Q: What does r2SCAN+rVV10 give for NbW3Se6Te2 (Pm)?
A: The lattice constant a is 5.886 angstrom, the b lattice parameter is 3.401 angstrom and the unit cell dimension c is 13.37 angstrom.

Q: What does r²SCAN give for PtZn2Al (P63/mmc)?
A: The lattice constant a is 4.220 angstrom and the unit cell dimension c is 8.012 angstrom.

Task: estimate the r²SCAN result for ScTi2Ru3 (P4/mmm).
Answer: lattice constant a 3.096 angstrom, unit cell dimension c 9.403 angstrom, D_calc 8.176 g cm⁻³, average nearest-neighbor distance 2.661 angstrom and minimum distance between any two atoms 2.627 angstrom

Q: What does r²SCAN give for As(Se) (site 3 of 3) in Li2Ta2Se3S (P3m1) (1 out of 12)?
A: The lattice constant a is 3.472 angstrom, the unit cell dimension c is 13.40 angstrom, the average distance from the dopant site to its 6 nearest neighbors is 2.594 angstrom and the volumetric strain based on volume per atom is 0.426 %.

Task: estimate the rVV10 result for Sn4GeSSe9 (P1).
Answer: lattice constant a 3.880 angstrom, b lattice parameter 9.023 angstrom and unit cell dimension c 11.84 angstrom

Q: What does r²SCAN give for Y substituting for Sr in SrCuTeF (P4/nmm) (12.5% Y)?
A: The lattice constant a is 4.233 angstrom, the unit cell dimension c is 9.087 angstrom, the average distance from the dopant site to its 4 nearest neighbors is 2.381 angstrom and the volumetric strain based on volume per atom is -1.621 %.

Task: estimate the r²SCAN result for Se(S) in barium disulfide (C2/c) (1 out of 16).
Answer: lattice constant a 9.385 angstrom, b lattice parameter 4.792 angstrom, unit cell dimension c 9.087 angstrom, mean dopant–nearest-neighbour distance 2.256 angstrom and volumetric strain based on volume per atom 0.841 %

Q: What does r²SCAN give for SrV3O8 (C2/m)?
A: The lattice constant a is 8.569 angstrom, the b lattice parameter is 5.547 angstrom, the unit cell dimension c is 7.133 angstrom, the D_calc is 3.611 g cm⁻³, the average nearest-neighbor distance is 1.788 angstrom and the β (conventional cell) is 92.03 deg.

Task: estimate the r²SCAN result for Sr2IrPt3Al4 (P-4m2).
Answer: lattice constant a 4.329 angstrom and unit cell dimension c 10.35 angstrom

Task: estimate the r2SCAN+rVV10 result for Mg(Pt) in PtTe (R-3m) (3.85% Mg doping).
Answer: lattice constant a 3.976 angstrom, unit cell dimension c 20.26 angstrom, average distance from the dopant site to its 6 nearest neighbors 2.792 angstrom and volumetric strain based on volume per atom 0.810 %

Task: estimate the r²SCAN result for HfZrBi (I4mm).
Answer: lattice constant a 3.778 angstrom, unit cell dimension c 9.750 angstrom, D_calc 11.42 g cm⁻³, average nearest-neighbor distance 3.113 angstrom and minimum distance between any two atoms 3.111 angstrom

Task: estimate the GGA-PBEsol result for ZnIn4Ga5 (P1).
Answer: lattice constant a 5.707 angstrom, b lattice parameter 6.551 angstrom and unit cell dimension c 6.745 angstrom

Q: What does r²SCAN give for Fe2ZnAl (I4/mmm)?
A: The lattice constant a is 3.633 angstrom and the unit cell dimension c is 7.713 angstrom.

Task: estimate the r2SCAN+D3(BJ) result for Pb(Ga) (site 2 of 3) in In3Ga3S2Te4 (Cm) (1 out of 9).
Answer: lattice constant a 18.61 angstrom, b lattice parameter 4.097 angstrom, unit cell dimension c 10.37 angstrom, average distance from the dopant site to its 4 nearest neighbors 2.849 angstrom and volumetric strain based on volume per atom 1.724 %

Q: What does r²SCAN give for Zn(Ga) in Sc3RuGa2Al3 (P31m) (1 out of 6)?
A: The lattice constant a is 6.635 angstrom, the unit cell dimension c is 4.145 angstrom, the average distance from the dopant site to its 9 nearest neighbors is 2.783 angstrom and the volumetric strain based on volume per atom is -0.070 %.

Task: estimate the r²SCAN result for S(Se) in Sc5CSe4 (I4/m) (1 out of 12).
Answer: lattice constant a 8.429 angstrom, unit cell dimension c 5.310 angstrom, average distance from the dopant site to its 6 nearest neighbors 2.683 angstrom and volumetric strain based on volume per atom -0.864 %

Task: estimate the HSE result for Pb7Se4Te3 (Cm).
Answer: lattice constant a 7.737 angstrom, b lattice parameter 4.467 angstrom and unit cell dimension c 25.66 angstrom

Q: What does r²SCAN give for Ir(Co) in Sc4RhCo2Zn (R-3m) (25% Ir doping)?
A: The lattice constant a is 4.547 angstrom, the unit cell dimension c is 22.41 angstrom, the average distance from the dopant site to its 14 nearest neighbors is 2.987 angstrom and the volumetric strain based on volume per atom is 0.480 %.

Task: estimate the r²SCAN result for Ag2InAsTe4 (I-4).
Answer: lattice constant a 6.564 angstrom and unit cell dimension c 12.60 angstrom

Q: What does r²SCAN give for Y8Ge3TeSe4 (R-3m)?
A: The lattice constant a is 8.330 angstrom and the unit cell dimension c is 20.35 angstrom.

Task: estimate the r²SCAN result for Sc6RuBi2 (P-62m).
Answer: lattice constant a 7.770 angstrom and unit cell dimension c 3.990 angstrom

Q: What does GGA-PBEsol give for Sn3Si5C6Ge2 (P1)?
A: The lattice constant a is 3.347 angstrom, the b lattice parameter is 6.068 angstrom and the unit cell dimension c is 11.90 angstrom.

Q: What does r²SCAN give for Pb(In) in In2Ga4As3Sb3 (P31m) (1 out of 6)?
A: The lattice constant a is 7.424 angstrom, the unit cell dimension c is 7.032 angstrom, the average distance from the dopant site to its 4 nearest neighbors is 2.851 angstrom and the volumetric strain based on volume per atom is 1.156 %.

Task: estimate the r²SCAN result for Ba4Mg3Zn (P4/mmm).
Answer: lattice constant a 4.250 angstrom and unit cell dimension c 17.58 angstrom

Task: estimate the r²SCAN result for Sc(Ti) in TiWCoPt (Pmmm) (1 out of 8).
Answer: lattice constant a 3.689 angstrom, b lattice parameter 3.856 angstrom, unit cell dimension c 3.970 angstrom, average distance from the dopant site to its 12 nearest neighbors 2.766 angstrom and volumetric strain based on volume per atom 0.898 %

Task: estimate the GGA-PBEsol result for HgZn5S6 (P3m1).
Answer: lattice constant a 3.832 angstrom and unit cell dimension c 19.00 angstrom

Q: What does r²SCAN give for Sc3SiSe2 (C2/c)?
A: The lattice constant a is 6.745 angstrom, the b lattice parameter is 11.59 angstrom, the unit cell dimension c is 6.685 angstrom, the D_calc is 4.334 g cm⁻³, the average nearest-neighbor distance is 2.693 angstrom and the β (conventional cell) is 109.7 deg.

Q: What does r²SCAN give for cesium hexachlororuthenate (Fm-3m)?
A: The lattice constant a is 10.29 angstrom.

Q: What does r²SCAN give for ScZr4 (C2/m)?
A: The lattice constant a is 10.19 angstrom, the b lattice parameter is 4.506 angstrom and the unit cell dimension c is 7.208 angstrom.

Q: What does r²SCAN give for Br(Te) (7-fold site) in Sc7Si2Te2 (Imm2) (1 out of 6)?
A: The lattice constant a is 3.965 angstrom, the b lattice parameter is 13.92 angstrom, the unit cell dimension c is 8.769 angstrom, the average distance from the dopant site to its 7 nearest neighbors is 2.966 angstrom and the volumetric strain based on volume per atom is -0.646 %.

Task: estimate the r²SCAN result for Ti6Ta2Mo (P-3).
Answer: lattice constant a 7.937 angstrom and unit cell dimension c 2.827 angstrom

Experimentally, Rh2CuSn (Fm-3m) has a = 6.146 Å (L21 Heusler, powder, 298 K).
Task: estimate the r²SCAN result for Heusler Rh2CuSn (Fm-3m).
Answer: lattice constant a 6.154 angstrom